r2SCAN ΔSCF on r2SCAN+rVV10 geometries run on adsorbate-free Ru (0001) facet, surface Ru atom (bonded to H and 9 Ru, and to C of the adsorbate; level with the adsorbate-free surface's top heavy atom; one of 2 alike) beside intact adsorbed Ta(NMe2)5, θ = 0.99 nm⁻² (remark: its lab check passed, but had no case like this; at best metastable, as a reacted form is lower) finished: E_B(Ru 3d5/2) (E_F = 0, calibrated to one experimental line) = 279.70 eV, Ru 3d5/2 BE shift from the substrate signal = -0.30 eV, Ru 3d5/2 XPS shift due to initial-state effects, measured from the substrate's own peak = -0.28 eV, Ru 3d5/2 XPS shift due to final-state effects, measured from the substrate's own peak = -0.02 eV